Computed values

compound  system  method  remark  breaking Cu-P bond distance at the TS [angstrom]  magnitude of the TS imaginary frequency with the slab atoms held fixed [cm-1]  Bader charge on the adsorbate in the transition state (net) [e]  ZPE correction to the forward barrier [eV]
reaction Cu(P(CH3)3)(acac)* → Cu(acac)* + P(CH3)3* on Al-terminated θ-CuAl2(001) precovered with 5.5 C2H5 per nm²  1.83 nm² cell, acac: acetylacetonate  rev-vdW-DF2  the surface itself rearranges; the layer rearranges into a higher form than its reference, and a lower one may exist; a lower path, on which other bonds change too, may exist  3.08  50  -2.81  0.03